Computed values

metathesis reaction MoCl4 + SiH2Cl2 → MoHCl3 + SiHCl3 in the gas phase by r²SCAN-D4//ωB97X-D3(BJ) (ωB97X-V for some structures) (remark: not checked against measurements) -> enthalpy barrier at 298 K with respect to the free reactants on the triplet potential energy surface 84.4 kJ mol⁻¹
the gas-phase reaction TaF4(OiPr) → TaF4(OH) + propene by ωB97M-V//PBE0-D3(BJ) (remark: not checked against measurements) -> single-step enthalpy barrier at 298 K 178.1 kJ mol⁻¹, ΔG^‡ for one step at 298 K, 1 bar 181 kJ mol⁻¹, ΔG^‡ for one step at 500 K, 1 bar 182 kJ mol⁻¹, ΔG^‡ for one step at 700 K, 1 bar 182 kJ mol⁻¹